{"compound": "SI2O6", "space_group": "C2/c", "system": "interstitial Li", "method": "r2SCAN+rVV10 with HSE06 band edges", "remark": "further charges may be stable", "zero-phonon line energy E_ZPL for capture of a hole by the defect with charge 0 [eV]": 2.08, "reorganization energy for hole capture by the q = 0 defect [eV]": 1.56, "average phonon energy for hole capture in charge state 0 [meV]": 37, "lower-bound Huang-Rhys factor for capture of a hole by the defect with charge 0": 41.9, "classical barrier for nonradiative hole capture in charge state 0 [eV]": 0.04}
{"compound": "Sr2GaNbO6", "space_group": "I4/m", "system": "Pr on Sr's site", "method": "r2SCAN with HSE06 band edges", "remark": "further charges may be stable", "zero-phonon line energy E_ZPL for capture of a hole by the defect with charge 0 [eV]": 4.22, "reorganization energy for hole capture by the q = 0 defect [eV]": 0.89, "average phonon energy for hole capture in charge state 0 [meV]": 81, "lower-bound Huang-Rhys factor for capture of a hole by the defect with charge 0": 11.0, "classical barrier for nonradiative hole capture in charge state 0 [eV]": 3.13, "emission peak energy for radiative hole capture in charge state 0 [eV]": 3.33}
{"compound": "BiB₃O₆", "space_group": "Pca2₁", "system": "V_Bi", "method": "r2SCAN with HSE06 band edges", "remark": "further charges may be stable", "zero-phonon line energy E_ZPL for capture of an electron by the defect with charge -2 [eV]": 3.34, "lattice reorganization energy λ (e⁻ capture, initial q = -2) [eV]": 1.50, "avg. phonon energy (e⁻ capture at q = -2) [meV]": 78, "Huang–Rhys factor (lower bound) for electron capture in the -2 charge state": 19.1, "classical electron capture barrier for charge state -2 [eV]": 0.56, "PL peak position for radiative electron capture by the -2 charge state [eV]": 1.84}
{"compound": "La₂MgNiO₆", "space_group": "R3̄", "system": "Cr_Ni", "method": "r2SCAN with HSE06 band edges", "remark": "Its formation energy is below zero at every Fermi level, so either the crystal takes up this defect in bulk, or a competing phase that would limit it isn't listed", "zero-phonon line energy E_ZPL for capture of a hole by the defect with charge 0 [eV]": 1.45, "reorganization energy for hole capture by the q = 0 defect [eV]": 0.58, "average phonon energy for hole capture in charge state 0 [meV]": 71, "lower-bound Huang-Rhys factor for capture of a hole by the defect with charge 0": 8.1, "classical barrier for nonradiative hole capture in charge state 0 [eV]": 0.33, "emission peak energy for radiative hole capture in charge state 0 [eV]": 0.88}
{"compound": "scheelite-type ScVO₄", "space_group": "I4₁/a", "system": "F_O", "method": "r2SCAN with HSE06 band edges", "remark": "further charges may be stable", "zero-phonon line energy E_ZPL for capture of a hole by the defect with charge 0 [eV]": 2.60, "reorganization energy for hole capture by the q = 0 defect [eV]": 0.86, "average phonon energy for hole capture in charge state 0 [meV]": 80, "classical barrier for nonradiative hole capture in charge state 0 [eV]": 0.89, "emission peak energy for radiative hole capture in charge state 0 [eV]": 1.75, "300 K emission peak width (FWHM) for capture of a VBM hole by the 0 charge state [eV]": 0.65}
{"compound": "chalcopyrite AgGaS2", "space_group": "I-42d", "system": "S on Ga's site", "method": "r2SCAN with HSE06 band edges", "zero-phonon line energy E_ZPL for capture of an electron by the defect with charge 0 [eV]": 1.14, "lattice reorganization energy λ (e⁻ capture, initial q = 0) [eV]": 0.17, "avg. phonon energy (e⁻ capture at q = 0) [meV]": 30, "classical electron capture barrier for charge state 0 [eV]": 1.43, "PL peak position for radiative electron capture by the 0 charge state [eV]": 0.97, "emission FWHM at 300 K for electron capture in charge state 0 [eV]": 0.23}
{"compound": "inverse spinel Zn₂SnO₄", "space_group": "P4₁22", "system": "Zn_Sn", "method": "r2SCAN with HSE06 band edges", "remark": "further charges may be stable", "zero-phonon line energy E_ZPL for capture of a hole by the defect with charge -2 [eV]": 1.95, "reorganization energy for hole capture by the q = -2 defect [eV]": 0.48, "average phonon energy for hole capture in charge state -2 [meV]": 49, "lower-bound Huang-Rhys factor for capture of a hole by the defect with charge -2": 9.9, "classical barrier for nonradiative hole capture in charge state -2 [eV]": 1.12, "emission peak energy for radiative hole capture in charge state -2 [eV]": 1.47}
{"compound": "Ca4Al2Si2O11", "space_group": "C2", "system": "Al vacancy", "method": "r2SCAN with HSE06 band edges", "remark": "further charges may be stable", "zero-phonon line energy E_ZPL for capture of an electron by the defect with charge -2 [eV]": 4.27, "lattice reorganization energy λ (e⁻ capture, initial q = -2) [eV]": 1.45, "avg. phonon energy (e⁻ capture at q = -2) [meV]": 61, "Huang–Rhys factor (lower bound) for electron capture in the -2 charge state": 23.9, "classical electron capture barrier for charge state -2 [eV]": 1.37, "PL peak position for radiative electron capture by the -2 charge state [eV]": 2.82}